DFT results

We ran binary-encounter-Bethe (BEB) theory on Hartree-Fock orbitals with an ωB97M-V threshold on gaseous Co(iPr-amd) (name: (N,N'-diisopropylacetamidinato)cobalt) (remark: not checked against measurements; Hartree-Fock's electronic state may differ from DFT's) and found that its total cross section for ionization by electron impact at 8 eV is 0.677 Å², its total cross section for ionization by electron impact at 10 eV is 1.47 Å², its total cross section for ionization by electron impact at 12 eV is 2.26 Å², its total cross section for ionization by electron impact at 15 eV is 4.28 Å², its total cross section for ionization by electron impact at 20 eV is 9.51 Å² and its total cross section for ionization by electron impact at 30 eV is 17.6 Å².
When gaseous PdCp(OH) (name: (cyclopentadienyl)(hydroxo)palladium) is calculated with binary-encounter-Bethe (BEB) theory on Hartree-Fock orbitals with an ωB97M-V threshold (remark: not checked against measurements; Hartree-Fock's electronic state may differ from DFT's; a ground state's spin is unsure), the total cross section for ionization by electron impact at 8 eV is 0.0448 Å², the total cross section for ionization by electron impact at 10 eV is 0.538 Å², the total cross section for ionization by electron impact at 12 eV is 1.25 Å², the total cross section for ionization by electron impact at 15 eV is 2.64 Å², the total cross section for ionization by electron impact at 20 eV is 5.89 Å² and the total cross section for ionization by electron impact at 30 eV is 11.0 Å².
When gaseous MoCpF2 (name: (cyclopentadienyl)difluoromolybdenum) is calculated with binary-encounter-Bethe (BEB) theory on Hartree-Fock orbitals with an ωB97M-V threshold (remark: not checked against measurements; Hartree-Fock's electronic state may differ from DFT's; a ground state's spin is unsure), the total cross section for ionization by electron impact at 8 eV is 0.0447 Å², the total cross section for ionization by electron impact at 10 eV is 0.431 Å², the total cross section for ionization by electron impact at 12 eV is 1.02 Å², the total cross section for ionization by electron impact at 15 eV is 2.14 Å², the total cross section for ionization by electron impact at 20 eV is 5.00 Å² and the total cross section for ionization by electron impact at 30 eV is 9.90 Å².
We ran binary-encounter-Bethe (BEB) theory on Hartree-Fock orbitals with an ωB97M-V threshold on gaseous La(NH2) (name: amidolanthanum) (remark: not checked against measurements; its ionization threshold is unsure; Hartree-Fock's electronic state may differ from DFT's) and found that its total cross section for ionization by electron impact at 8 eV is 3.55 Å², its total cross section for ionization by electron impact at 10 eV is 5.34 Å², its total cross section for ionization by electron impact at 12 eV is 6.68 Å², its total cross section for ionization by electron impact at 15 eV is 8.14 Å², its total cross section for ionization by electron impact at 20 eV is 9.62 Å² and its total cross section for ionization by electron impact at 30 eV is 10.7 Å².
When gaseous Al(SiMe3)Cl (name: chloro(trimethylsilyl)aluminium) is calculated with binary-encounter-Bethe (BEB) theory on Hartree-Fock orbitals with an ωB97M-V threshold (remark: not checked against measurements), the total cross section for ionization by electron impact at 8 eV is 0.323 Å², the total cross section for ionization by electron impact at 10 eV is 0.857 Å², the total cross section for ionization by electron impact at 12 eV is 1.56 Å², the total cross section for ionization by electron impact at 15 eV is 3.63 Å², the total cross section for ionization by electron impact at 20 eV is 8.21 Å² and the total cross section for ionization by electron impact at 30 eV is 14.1 Å².
When gaseous Rh(CO)(PMe3) (name: carbonyl(trimethylphosphine)rhodium) is calculated with binary-encounter-Bethe (BEB) theory on Hartree-Fock orbitals with an ωB97M-V threshold (remark: not checked against measurements; Hartree-Fock's electronic state may differ from DFT's), the total cross section for ionization by electron impact at 8 eV is 0.206 Å², the total cross section for ionization by electron impact at 10 eV is 0.772 Å², the total cross section for ionization by electron impact at 12 eV is 1.80 Å², the total cross section for ionization by electron impact at 15 eV is 3.68 Å², the total cross section for ionization by electron impact at 20 eV is 7.80 Å² and the total cross section for ionization by electron impact at 30 eV is 14.2 Å².
We ran binary-encounter-Bethe (BEB) theory on Hartree-Fock orbitals with an ωB97M-V threshold on gaseous ZnH(NEtMe) (name: (ethylmethylamido)hydridozinc) (remark: not checked against measurements) and found that its total cross section for ionization by electron impact at 8 eV is 0.0697 Å², its total cross section for ionization by electron impact at 10 eV is 0.490 Å², its total cross section for ionization by electron impact at 12 eV is 0.941 Å², its total cross section for ionization by electron impact at 15 eV is 2.16 Å², its total cross section for ionization by electron impact at 20 eV is 4.96 Å² and its total cross section for ionization by electron impact at 30 eV is 9.15 Å².
When gaseous Nb(NtBu)(NEt2) (name: (tert-butylimido)(diethylamido)niobium) is calculated with binary-encounter-Bethe (BEB) theory on Hartree-Fock orbitals with an ωB97M-V threshold (remark: not checked against measurements; Hartree-Fock's electronic state may differ from DFT's; a ground state's spin is unsure), the total cross section for ionization by electron impact at 8 eV is 0.504 Å², the total cross section for ionization by electron impact at 10 eV is 1.30 Å², the total cross section for ionization by electron impact at 12 eV is 2.53 Å², the total cross section for ionization by electron impact at 15 eV is 5.31 Å², the total cross section for ionization by electron impact at 20 eV is 11.9 Å² and the total cross section for ionization by electron impact at 30 eV is 21.4 Å².
We ran binary-encounter-Bethe (BEB) theory on Hartree-Fock orbitals with an ωB97M-V threshold on gaseous Mn(MeCp)(CO)2 (name: dicarbonyl(methylcyclopentadienyl)manganese) (remark: not checked against measurements; Hartree-Fock's electronic state may differ from DFT's; a ground state's spin is unsure) and found that its total cross section for ionization by electron impact at 8 eV is 0.186 Å², its total cross section for ionization by electron impact at 10 eV is 0.635 Å², its total cross section for ionization by electron impact at 12 eV is 1.48 Å², its total cross section for ionization by electron impact at 15 eV is 2.70 Å², its total cross section for ionization by electron impact at 20 eV is 6.15 Å² and its total cross section for ionization by electron impact at 30 eV is 12.4 Å².
We ran binary-encounter-Bethe (BEB) theory on Hartree-Fock orbitals with an ωB97M-V threshold on gaseous RuCpEt (name: (cyclopentadienyl)(ethyl)ruthenium) (remark: not checked against measurements; Hartree-Fock's electronic state may differ from DFT's) and found that its total cross section for ionization by electron impact at 8 eV is 0.348 Å², its total cross section for ionization by electron impact at 10 eV is 1.05 Å², its total cross section for ionization by electron impact at 12 eV is 2.49 Å², its total cross section for ionization by electron impact at 15 eV is 4.79 Å², its total cross section for ionization by electron impact at 20 eV is 9.41 Å² and its total cross section for ionization by electron impact at 30 eV is 16.1 Å².
When gaseous ZrF (name: zirconium monofluoride) is calculated with binary-encounter-Bethe (BEB) theory on Hartree-Fock orbitals with an ωB97M-V threshold (remark: not checked against measurements; Hartree-Fock's electronic state may differ from DFT's; a ground state's spin is unsure), the total cross section for ionization by electron impact at 8 eV is 0.590 Å², the total cross section for ionization by electron impact at 10 eV is 1.64 Å², the total cross section for ionization by electron impact at 12 eV is 2.58 Å², the total cross section for ionization by electron impact at 15 eV is 3.59 Å², the total cross section for ionization by electron impact at 20 eV is 4.71 Å² and the total cross section for ionization by electron impact at 30 eV is 5.92 Å².
We ran binary-encounter-Bethe (BEB) theory on Hartree-Fock orbitals with an ωB97M-V threshold on gaseous InMe2(CH2Ph) (name: (benzyl)dimethylindium) (remark: not checked against measurements) and found that its total cross section for ionization by electron impact at 8 eV is 0.0678 Å², its total cross section for ionization by electron impact at 10 eV is 0.756 Å², its total cross section for ionization by electron impact at 12 eV is 2.05 Å², its total cross section for ionization by electron impact at 15 eV is 4.37 Å², its total cross section for ionization by electron impact at 20 eV is 9.77 Å² and its total cross section for ionization by electron impact at 30 eV is 17.4 Å².